{"compound": "hydrogenated amorphous SiC with 42 atomic percent hydrogen (simulated as Si40C44H60)", "system": "one He atom, at one cell's bottleneck, in a ring of 14 Si and 14 C atoms, centred 1.23 Å from the nearest atom of the undisturbed glass, closest contact He to H 1.78 Å", "method": "r2SCAN+rVV10", "remark": "the glass is a bond-switching model", "length of the hop over the barrier [Å]": 3.6, "largest net move of an atom of the glass in the hop over the barrier [Å]": 0.2, "barrier of that single hop from its shallower side (at coarser settings) [eV]": 0.15, "barrier of that single hop from its deeper side (at coarser settings) [eV]": 0.62}
{"compound": "a-GaZnO (Ga:Zn = 1:1)", "system": "O atom (bonded to 1 Ga and 2 Zn; 2.94 Å from the defect) at interstitial H (charge +1; as a hydroxyl; nearest metals Zn at 2.4 Å, Zn at 2.4 Å, Zn at 2.5 Å, Ga at 2.6 Å and Ga at 2.7 Å)", "method": "DFT (r2SCAN)", "remark": "not checked against measurements; a learned potential made the glass; includes a lasting rearrangement of the glass; without the cell's charged background, about 0.2 eV higher per unit of positive charge; with the core hole its sign may differ", "initial-state O 1s binding-energy shift (relative to its element's mean in the defect-free film) [eV]": -0.44, "initial-state O 1s binding-energy shift (relative to the same atom without the defect) [eV]": 0.04}
{"compound": "a free-standing (-111) film of 5 cation layers cut from monoclinic (P21/c) Hf0.5Zr0.5O2", "system": "Hf and Zr in alternate planes, at +3% biaxial strain, bare", "method": "one-shot HSE06 on r2SCAN+rVV10 orbitals and geometries", "remark": "this method missed its lab check; the k-mesh can miss a band edge", "ionisation energy (from the bulk band edge, mean of both faces) [eV]": 7.75}
{"compound": "CH2CH2OH(ads) on Ru(0001) with an initial EtCp coverage of 1.9 per nm²", "system": "1.59 nm² cell", "method": "r2SCAN+rVV10//rev-vdW-DF2", "remark": "the same calculation in rev-vdW-DF2 missed its lab check on clean surfaces; the clean surface's cell may differ in width", "change in adsorption energy from the clean surface (positive if weaker) [eV]": 0.26}
{"compound": "PdSn", "space_group": "Pnma", "system": "r2SCAN structure, axes b < a < c", "method": "HSE06 + Boltzmann transport with a constant mean free path", "remark": "not checked against measurements", "transverse orbital magnetoresistance Δρ/ρ (averaged over three axes, with field times mean free path at 100 T nm) [%]": 1.6, "transverse orbital magnetoresistance Δρ/ρ (averaged over three axes, with field times mean free path at 1000 T nm) [%]": 33, "longitudinal orbital magnetoresistance Δρ/ρ (averaged over three axes, with field times mean free path at 100 T nm) [%]": 0.49, "longitudinal orbital magnetoresistance Δρ/ρ (averaged over three axes, with field times mean free path at 1000 T nm) [%]": 10}
{"compound": "calcium–bismuth neutral-atom pair in isolation", "system": "lowest electronic state found", "method": "scalar-relativistic r2SCAN", "energy of the next electron configuration found above the lowest (0.9 Å apart) [eV]": 0.22, "energy of the next electron configuration found above the lowest (1 Å apart) [eV]": 0.75, "energy of the next electron configuration found above the lowest (1.3 Å apart) [eV]": 0.27, "energy of the next electron configuration found above the lowest (1.4 Å apart) [eV]": 0.48, "energy of the next electron configuration found above the lowest (2.2 Å apart) [eV]": 0.36, "energy of the next electron configuration found above the lowest (2.4 Å apart) [eV]": 0.19}
{"compound": "hydroxylated α-cristobalite SiO2(101) (single silanols, 4.9 OH/nm²)", "system": "intact adsorbed AlH3(NEtMe2), coverage 0.61 per nm²", "method": "r2SCAN on r2SCAN+rVV10 geometries", "shift of the vacuum level by the adsorbate (relative to the adsorbate-free surface) [eV]": -0.61}
{"compound": "cyclo[CH2CH2CH2CH2CH2]* to cyclo[CH2CH2CH2CH2CH]* + H* over Al-terminated θ-CuAl2(001)", "method": "RPBE//rev-vdW-DF2", "remark": "not checked against measurements", "reaction energy (each species adsorbed separately) [eV]": 0.40}
{"compound": "CH3CHC* → CH2CHC* + H* step on ruthenium/silicon-terminated CsCl-type RuSi(110)", "method": "optB88-vdW//rev-vdW-DF2", "remark": "the same calculation in rev-vdW-DF2 missed its lab check", "activation barrier from the adsorbed reactant [eV]": 1.46}
{"compound": "the gas-phase dissociative ionization e⁻ + AlCl2(NMe3) → AlCl2 + NMe3⁺ + 2 e⁻", "method": "PBE0-D3(BJ)//ωB97X-D3(BJ)", "remark": "not checked against measurements", "thermochemical threshold energy at 0 K [eV]": 8.97}
{"compound": "amorphous InGaZnO4 of low density (4.75 g/cm³)", "system": "mean spectrum of 8 random O atoms, defect-free, quenched sample 1, 1 eV broadening, energy scale calibrated to ZnO's measured peak", "method": "r2SCAN with a full core hole", "remark": "such values missed their lab check; a learned potential made the glass", "onset of the O K-edge absorption (where the cross-section reaches 0.25 Mb) [eV]": 531.65, "centroid of the O K-edge absorption (over 528 to 548 eV) [eV]": 538.51, "peak energy of the O K-edge absorption (the only peak) [eV]": 534.7}
{"compound": "aluminum–mercury neutral-atom pair in isolation", "system": "lowest electronic state found, the interaction energy over the bare nuclei's repulsion", "method": "scalar-relativistic r2SCAN", "remark": "not checked against measurements", "screening function (2 Å apart)": 0.000203, "screening function (2.2 Å apart)": 3.94e-05, "screening function (2.4 Å apart)": -3.78e-05, "screening function (2.6 Å apart)": -6.78e-05}
{"compound": "isolated Sb adatom on graphene", "system": "unreacted with the surface", "method": "r2SCAN+rVV10", "remark": "this method missed its lab check", "binding energy against the free atom (positive if bound) [eV]": 0.17}
{"compound": "a-InGaO (In:Ga = 3:1)", "system": "O atom (bonded to 1 In and 2 Ga; 3.83 Å from the defect) at an O vacancy holding two H (charge +2; as one H on metal and a hydroxyl; the missing O was bonded to 3 In; nearest metals In at 1.8 Å, In at 2.2 Å, In at 2.3 Å, In at 3.7 Å and In at 3.7 Å)", "method": "HSE06 on r2SCAN geometries", "remark": "such values missed their lab check; a learned potential made the glass", "quadrupole coupling C_Q of ¹⁷O [MHz]": 6.01}
{"compound": "gas-phase reaction Ir(EtCp)(cod) → Ir(cod) + EtCp", "system": "cod: 1,5-cyclooctadiene", "method": "ωB97M-V//PBE0-D3(BJ)", "remark": "not checked against measurements", "reaction enthalpy at 298 K [kJ/mol]": 481.6}
{"compound": "bare W(110) surface", "system": "Mo atom (bonded to 2 O and 2 Cl, and to 2 W of the surface) of intact adsorbed MoO2Cl2, coverage 0.88 per nm²", "method": "r2SCAN+rVV10", "remark": "partly dissociated, with a bond stretched by over 18%; at best metastable, as a reacted form is lower", "height above the adsorbate-free surface's top heavy atom [Å]": 2.0}